Relaxed structures from a DFT study of Sn on Ga's site near the interface of amorphous HfO2 on amorphous InGa3Zn2O8

They can include metastable forms and reference structures, such as a clean host or a free molecule. Learned potentials proposed many of the starting structures, and made any amorphous part.

A periodic cell (Ga59Hf80In20O320SnZn40, charge +1), relaxed in HSE06:
520
Lattice="11 11 0 -11 11 0 0 0 25.96" pbc="T T T"
O -4.761 8.433 0.008
O 6.282 8.385 0.018
Ga 0.848 4.849 0.146
Ga 0.864 15.87 0.174
O 0.63 1.341 0.395
O 0.641 12.356 0.392
Ga -9.2 9.379 0.562
Ga 1.791 9.362 0.556
O 4.515 5.748 0.722
O -6.704 10.995 0.66
O 4.28 10.986 0.663
O 4.488 16.766 0.728
O 0.459 8.11 0.85
O 0.523 19.072 0.819
O -0.734 5.847 0.917
O -7.57 8.471 0.915
O 3.43 8.459 0.897
O -0.738 16.861 0.946
Zn -6.235 12.895 0.986
Zn 4.754 12.892 0.986
In -1.247 2.436 1.1
In -1.241 13.434 1.109
O -3.275 9.955 1.291
O 7.7 9.979 1.306
O 1.816 5.507 1.633
O -3.825 5.854 1.689
Zn -3.701 11.839 1.693
Zn 7.284 11.864 1.704
O 1.817 16.511 1.67
O -3.814 16.858 1.713
Zn -3.931 7.971 1.759
Zn 7.072 7.969 1.797
In -1.212 9.797 1.826
In 9.764 9.816 1.855
O -9.988 10.366 1.957
O 1.045 10.375 1.95
Zn 5.691 15.588 2.046
Ga -6.5 9.773 2.084
Ga 4.484 9.77 2.094
Ga -9.605 12.286 2.145
Ga 1.408 12.286 2.144
O -4.783 13.62 2.136
O 6.212 13.621 2.129
Zn -5.3 15.579 2.07
Ga 0.505 6.766 2.244
O -7.857 13.024 2.176
O 3.153 13.024 2.193
O -1.998 7.77 2.349
Ga 0.504 17.778 2.263
O 0.58 3.017 2.399
In 3.46 6.754 2.433
O 0.593 14.015 2.419
In 3.457 17.768 2.449
O -1.981 18.799 2.36
O -2.093 3.737 2.535
Ga -2.112 5.626 2.519
O -1.654 11.853 2.481
O 9.336 11.864 2.486
Ga -2.098 16.611 2.532
O -2.087 14.726 2.551
Zn 2.598 3.842 2.679
Zn 2.611 14.843 2.699
O -5.784 8.077 2.853
O 5.203 8.068 2.859
O -5.218 11.046 2.978
O 5.767 11.044 2.985
O 1.725 7.836 3.125
O 1.711 18.852 3.149
O 4.214 4.899 3.353
O 4.228 15.901 3.354
O -0.408 5.791 3.529
O -7.664 10.171 3.461
O 3.334 10.159 3.48
O -0.402 16.79 3.549
Zn -3.454 13.888 3.599
Zn 7.537 13.915 3.588
Ga 1.505 9.637 3.728
Ga -9.493 9.656 3.734
Zn -6.947 12.009 3.687
Zn 4.052 12.002 3.707
Ga 0.141 4.065 3.885
Ga 0.167 15.068 3.904
O -0.706 9.626 3.975
O -0.719 20.635 4.009
O -9.834 11.744 4.089
O 1.166 11.738 4.09
O -2.812 6.03 4.296
O -2.801 17.043 4.301
In -1.961 7.944 4.488
Ga -4.252 10.641 4.465
Ga 6.74 10.622 4.462
In -0.913 11.784 4.507
In 10.079 11.788 4.52
In -1.959 18.948 4.516
O 1.881 4.262 4.553
O 1.902 15.284 4.577
Ga 5.425 7.845 4.708
Ga -5.552 7.863 4.698
O -3.91 8.876 4.684
O 7.077 8.854 4.676
O 3.471 6.873 4.885
O 3.49 17.888 4.86
O -0.762 2.954 5.039
O -2.964 11.933 4.966
O 8.03 11.897 4.98
Ga 3.451 5.026 5.143
O -0.737 13.966 5.066
O -4.366 14.558 5.1
O 6.611 14.552 5.09
Ga 3.488 16.04 5.146
O 3.692 12.94 5.288
O -7.3 12.96 5.262
Ga -3.777 5.177 5.558
O 1.593 9.259 5.58
Ga -3.758 16.186 5.564
O 1.606 20.283 5.588
O -5.095 6.427 5.708
O 5.908 6.415 5.719
O -5.134 11.225 5.972
O 5.856 11.193 5.974
In 1.91 12.222 6.011
In -9.082 12.265 6.009
Ga 2.746 7.991 6.128
Ga 2.768 19.012 6.097
Zn -5.905 13.883 6.153
Zn 5.091 13.866 6.173
O -6.427 8.682 6.328
O 4.562 8.655 6.342
O -1.289 7.882 6.447
O -1.277 18.878 6.487
O -0.195 0.323 6.575
O -0.191 11.316 6.577
Zn -0.01 9.303 6.674
Zn -0.004 20.322 6.67
Ga -0.543 3.379 6.808
O 4.072 4.49 6.813
Ga 7.429 12.02 6.781
Ga -3.564 12.071 6.771
Ga -0.522 14.387 6.834
O 4.103 15.508 6.82
Ga 4.733 10.339 7.112
Ga -6.264 10.363 7.105
O 1.08 2.652 7.309
O -0.47 5.132 7.275
O -3.066 5.169 7.284
O 1.094 13.63 7.322
O -3.03 16.185 7.286
Zn -5.322 7.232 7.4
Zn 5.657 7.221 7.408
O 3.012 10.947 7.367
O -7.972 11.006 7.37
O -0.454 16.124 7.388
O -1.874 2.312 7.613
Ga -1.88 6.59 7.612
O -4.658 13.315 7.577
O -1.875 13.338 7.621
O 6.35 13.28 7.572
O 2.033 7.402 7.715
Ga -1.87 17.608 7.678
O 2.083 18.373 7.678
O 8.31 10.72 7.83
O -2.689 10.764 7.813
O -3.589 7.641 8.234
Ga -1.083 11.649 8.211
Ga 9.91 11.631 8.217
Zn 1.04 16.809 8.204
Zn 0.92 5.858 8.263
O 7.382 7.623 8.282
O -5.215 10.397 8.599
O 5.773 10.378 8.609
In -3.294 3.565 8.68
Ga 4.224 4.618 8.729
O 0.389 9.739 8.658
In -3.287 14.612 8.689
Ga 4.263 15.616 8.743
O 0.408 20.815 8.665
O -6.416 6.646 8.878
O 4.513 6.597 8.852
Ga -3.554 9.404 8.859
Ga 7.433 9.392 8.912
Ga 2.195 10.213 8.854
Ga -8.795 10.342 8.879
Zn 1.778 2.645 9.032
Zn 1.909 13.47 8.978
O 3.857 13.81 9.135
O -0.815 6.863 9.217
Zn -5.491 12.514 9.191
Zn 5.483 12.493 9.203
O -7.219 13.844 9.164
O -0.831 17.952 9.297
Ga 2.899 18.381 9.4
Ga 2.831 7.325 9.459
O -7.525 9.179 9.531
O -4.984 15.612 9.531
O 2.463 16.391 9.541
O 2.338 5.418 9.601
O 3.477 9.096 9.56
O 6.04 15.61 9.562
Ga -0.292 8.633 10.012
O 2.016 11.622 9.962
O -9.02 11.767 9.973
Ga -0.269 19.76 10.043
O -2.058 9.319 10.137
O 9.894 11.922 10.06
O -1.057 11.991 10.056
O -3.77 13.043 10.079
O 7.19 13.012 10.106
In -4.666 6.62 10.181
In 6.231 6.622 10.168
O 8.914 9.276 10.22
O -2.145 4.133 10.468
O -4.586 8.816 10.482
O 6.39 8.818 10.518
O -2.126 15.215 10.541
O 1.383 18.801 10.524
O 1.336 7.798 10.618
O 1.033 3.12 10.736
Ga -1.455 5.839 10.688
Ga 4.821 9.846 10.696
Ga -6.144 9.863 10.67
O -6.118 11.684 10.803
O 4.867 11.658 10.825
O 1.376 13.924 10.78
Ga -2.679 11.886 11.006
Ga 8.302 11.887 11.048
Sn -1.336 17.027 11.027
Zn 0.537 11.329 11.11
Zn -10.487 11.477 11.147
O -2.852 6.848 11.171
In -7.651 12.956 11.21
In 3.326 12.904 11.26
Ga 2.028 15.653 11.275
O -3.046 17.845 11.273
Ga 1.784 4.746 11.393
Zn -3.711 14.442 11.573
Zn 7.217 14.435 11.56
O 0.211 15.963 11.557
O 3.463 3.967 11.712
O -0.039 5.327 11.717
Ga -3.056 8.779 11.68
O 3.67 14.944 11.717
Ga 7.872 8.793 11.78
O -5.885 6.65 11.869
O 5.015 6.624 11.858
O 0.066 9.534 11.873
O 0.149 20.579 11.862
In -0.649 13.994 11.981
In -0.763 3.137 12.062
O -3.339 10.657 12.197
O 7.681 10.645 12.268
O -6.574 9.307 12.357
O 4.477 9.297 12.396
Ga 1.184 18.961 12.388
Ga 4.661 5.01 12.526
Ga 1.126 7.989 12.516
O -2.611 13.045 12.495
O 8.328 13.061 12.528
Ga 4.789 16.049 12.57
O -0.519 18.055 12.7
O -0.062 1.271 12.814
O 0.013 12.186 12.785
O 2.174 17.273 12.793
O 2.1 6.291 12.869
O -8.245 11.911 12.893
O -4.842 15.037 12.899
O 2.831 11.868 12.976
O 6.296 15.124 13.021
Zn 5.633 7.982 13.199
Zn -5.321 8.06 13.176
O 1.233 3.68 13.33
O -0.417 7.378 13.449
O -3.415 8.231 13.373
O 1.329 14.587 13.41
O 7.553 8.148 13.478
Zn -0.631 10.367 13.478
Zn 10.374 10.42 13.461
Zn -7.605 10.194 13.603
Zn 3.467 10.148 13.675
O -1.248 15.181 13.663
O -1.322 4.197 13.838
Hf 0.392 16.39 13.767
Hf 0.245 5.491 13.9
O 1.959 19.529 14.05
Hf 1.518 1.896 14.11
O 2.077 8.583 14.1
Hf -3.614 11.773 14.064
Hf 7.394 11.802 14.129
Hf 1.533 12.786 14.159
O 4.342 5.213 14.392
O 4.336 16.237 14.404
Zn -2.098 7.431 14.544
Zn -2.58 17.877 14.646
Hf 3.158 6.874 14.742
O -2.083 10.678 14.719
O 8.927 10.687 14.743
O -5.3 13.001 14.712
O 5.688 13.022 14.746
Hf 3.183 17.918 14.7
O -6.099 7.947 14.958
O 4.891 7.911 14.995
O -10.444 10.854 15.049
Hf -5.158 15.004 14.985
O 0.543 10.856 15.094
Hf 5.785 15.016 15.073
O -4.885 10.595 15.25
O 6.095 10.606 15.284
O -2.584 13.132 15.302
O -3.505 16.07 15.253
O 1.695 16.639 15.339
O 1.66 5.617 15.406
O 8.424 13.13 15.375
O -0.861 16.943 15.413
O -7.721 10.519 15.495
O -8.026 13.355 15.5
O -3.641 5.061 15.648
O 3.294 10.534 15.56
O 2.941 13.344 15.556
O 0.311 2.27 15.725
O -0.908 5.924 15.653
O 0.224 13.3 15.698
Hf -1.738 15.01 15.72
Hf -1.833 4.062 15.857
Hf -6.41 11.937 16.113
Hf -1.113 11.854 16.107
Hf 9.931 11.859 16.116
Hf 4.576 11.967 16.139
O -3.037 7.894 16.17
Hf 1.555 9.441 16.174
Hf -9.468 9.47 16.164
O -3.192 18.675 16.326
Hf -4.837 8.848 16.425
Hf 6.117 8.857 16.465
O 2.658 7.654 16.622
O 2.66 18.668 16.585
O -0.028 8.119 16.735
O -0.047 19.088 16.676
O -5.417 15.035 16.981
O 5.404 14.957 17.05
O -0.026 15.184 17.042
Hf 0.705 17.223 17.033
Hf 1.818 3.008 17.139
O -0.04 4.115 17.121
Hf 0.678 6.206 17.115
Hf 1.789 14 17.157
O -0.931 10.413 17.519
O 10.162 10.367 17.471
O -5.52 7.194 17.557
O 5.407 7.209 17.596
O -5.037 12.233 17.585
O 5.913 12.21 17.626
O -2.533 15.408 17.557
Hf -1.872 19.493 17.738
O -2.556 4.252 17.76
Hf -4.146 5.607 17.824
Hf -1.882 8.498 17.774
O 7.503 9.733 17.843
Hf -4.14 16.731 17.824
O -1.477 1.801 17.907
O -6.088 9.747 17.856
O -3.538 9.688 17.908
O 4.933 9.723 17.945
O -8.837 10.089 17.887
O 2.151 10.077 17.907
O -7.459 12.934 17.876
O -1.524 12.906 17.854
O 3.461 12.902 17.929
O 2.184 4.836 18.032
O 2.178 15.837 18
Hf -7.321 8.098 18.422
O 1.092 1.759 18.505
Hf 3.635 8.093 18.465
O 0.987 12.753 18.508
O -2.768 6.834 18.7
Hf 5.25 13.839 18.814
Hf -5.681 13.893 18.755
O -2.772 17.911 18.773
Hf -0.944 3.618 18.945
O -0.252 5.752 18.945
Hf -0.989 14.724 18.867
O -0.257 16.824 18.873
O 1.623 7.514 19.009
O 1.661 18.541 18.973
Hf 6.387 10.942 19.221
Hf -4.582 10.973 19.203
Hf -0.924 11.499 19.235
Hf 10.064 11.36 19.259
Hf -8.294 11.522 19.29
Hf 2.65 11.5 19.335
O -4.944 15.854 19.392
O 6.096 15.739 19.452
O -0.86 19.514 19.523
O -0.888 8.41 19.57
O 3.797 6.479 19.706
O 3.824 17.457 19.656
O 6.885 13.082 19.809
O -4.07 13.152 19.774
Hf 1.762 5.618 19.943
Hf 1.769 16.652 19.897
O -6.341 11.941 19.961
O 4.6 11.934 20.001
O -7.721 9.427 20.077
O 3.239 9.442 20.105
O -2.625 10.842 20.104
O 8.334 10.794 20.108
O -10.194 10.815 20.179
O 0.746 10.793 20.16
O -2.202 15.58 20.191
O 0.744 3.867 20.323
O -2.126 4.496 20.327
O 0.69 14.932 20.274
O -1.077 2.023 20.441
O -1.172 13.154 20.449
O -6.752 14.448 20.415
O 4.183 14.452 20.449
Hf -1.551 6.492 20.47
Hf 0.925 8.778 20.535
Hf -1.536 17.535 20.451
Hf 0.986 19.799 20.503
O -4.849 9.762 20.892
O 6.125 9.759 20.941
O -8.584 12.603 21.101
O 2.315 12.646 21.117
Hf 4.737 5.335 21.174
Hf 4.708 16.343 21.189
O 0.412 17.834 21.248
O 0.393 6.78 21.294
O -2.942 7.697 21.336
Hf -3.361 14.272 21.295
Hf 7.516 14.298 21.281
O -2.923 18.714 21.349
Hf 0.599 2.234 21.511
Hf 0.522 13.354 21.543
O 2.63 16.606 21.728
O 2.649 5.575 21.761
Hf -2.897 9.646 21.787
Hf 8.082 9.651 21.82
Hf -6.612 9.072 21.859
Hf 4.355 9.054 21.872
O -0.719 9.473 21.937
O -0.745 20.513 21.919
O -4.404 4.944 22.003
O -5.731 7.202 22.004
O 5.296 7.191 22.013
Hf -6.748 13.018 21.98
Hf 4.17 13.02 22.008
O -4.359 15.914 21.963
O 2.276 8.432 22.14
O 2.287 19.46 22.133
O -1.864 16.696 22.431
O -1.9 5.741 22.537
O -6.727 10.984 22.523
O 4.194 10.971 22.526
O -4.736 13.152 22.494
O 6.175 13.17 22.521
O -2.345 2.795 22.885
O -2.279 13.835 22.948
O -6.742 14.969 22.887
O 4.2 14.989 22.904
Hf -3.77 17.681 22.934
Hf -3.791 6.719 22.965
O 0.481 3.425 23.108
Hf 1.628 6.766 23.079
O 0.473 14.517 23.135
Hf 1.628 17.791 23.064
O 0.448 0.914 23.227
O 0.41 11.968 23.232
O -3.887 8.77 23.433
O 7.183 8.712 23.498
O -2.325 10.753 23.475
O 8.655 10.763 23.503
Hf -0.328 10.164 23.743
Hf -0.358 21.157 23.735
Hf -1.318 4.306 23.799
Hf -1.36 15.42 23.892
O 0.348 8.215 23.977
O -6.753 8.939 24.007
O 4.268 8.934 24.016
O -7.825 12.716 24.007
O 3.15 12.72 24.025
O 0.318 19.222 23.956
O 3.1 6.36 24.41
Hf -3.888 13.217 24.416
Hf 7.082 13.232 24.408
O 3.088 17.376 24.394
O 0.281 5.784 24.48
O -5.23 5.991 24.471
O 5.79 5.975 24.458
O 0.31 16.815 24.511
Hf -7.059 10.875 24.559
Hf 3.91 10.869 24.562
Hf 1.282 2.157 24.67
O -4.906 11.329 24.707
O 6.069 11.328 24.697
Hf 1.256 13.201 24.671
O -2.502 17.559 24.698
Hf 4.137 4.484 24.767
O -2.614 6.798 24.774
Hf 4.129 15.508 24.782
O -2.974 3.993 24.972
O -9.064 10.33 24.978
O 1.912 10.305 24.962
O -2.995 14.959 25.042
Hf -3.498 9.941 25.122
Hf 7.481 9.954 25.148
O 2.318 3.824 25.442
Hf -0.82 7.365 25.376
Hf -6.394 7.48 25.358
Hf 4.628 7.461 25.353
O -5.587 14.014 25.399
O 5.41 14.031 25.408
Hf -0.81 18.377 25.396
O -0.337 3.484 25.506
O -1.386 9.444 25.485
O -0.335 14.516 25.538
O 2.322 14.839 25.47
O -1.414 20.412 25.505
Zn -3.765 5.532 25.779
Zn -3.799 16.517 25.806
O -2.772 12.333 25.898
O 8.203 12.354 25.895
